First-principles data

formula	system	method	remark	result
clean monoclinic HfO₂(1̄11) slab	Co atom (in C11H10Co2O5; bonded to 4 C and Co, and to O of the surface) of the adsorbed product of the step CCTBA → CO* + C11H10Co2O5* (CCTBA dissociates at its Co-C bond), coverage 0.76 per nm²	HSE06 ΔSCF on r²SCAN+rVV10 geometries	its lab check passed, but had no case like this; its calibration, in a metal, may not carry over; the product may have lower forms; less sure for a transition metal in a compound	Co 2p3/2 core ionization energy (relative to the vacuum level of the surface with no adsorbate, calibrated using one experimental peak) 785.87 eV
pristine Co(0001)	surface Co atom (bonded to 9 Co, and to O of the adsorbate; 0.1 Å above the adsorbate-free surface's top heavy atom; one of 2 alike) beside intact adsorbed acetone, coverage 1.19 per nm²	RPBE ΔSCF on r²SCAN+rVV10 geometries	its calibration, in a metal, may not carry over; about the mean of a spin-split line	Co 2p3/2 binding energy (referenced to the Fermi level, calibrated to one measured line) 778.15 eV
bare CoSi₂(111) slab whose topmost trilayer is Si–Co–Si	surface Co atom (bonded to 7 Si, and to Ni of the adsorbate; 0.5 Å below the adsorbate-free surface's top heavy atom) beside intact adsorbed NiCp2, coverage 0.91 per nm²	PBEsol ΔSCF on r²SCAN+rVV10 geometries	its lab check passed, but had no case like this; partly dissociated, with a bond stretched by over 18%; its calibration, in a metal, may not carry over	Co 2p3/2 binding energy (referenced to the Fermi level, calibrated to one measured line) 778.33 eV
hydroxylated α-Al₂O₃(0001) (15.3 bridging OH/nm²)	Co atom (in a molecule with no bond to the surface; bonded to 7 C) of intact adsorbed CoCp(CO)2, coverage 0.73 per nm²	r²SCAN ΔSCF on r²SCAN+rVV10 geometries	its lab check passed, but had no case like this; its calibration, in a metal, may not carry over; less sure for a transition metal in a compound	Co 2p3/2 core ionization energy (relative to the vacuum level of the surface with no adsorbate, calibrated using one experimental peak) 785.77 eV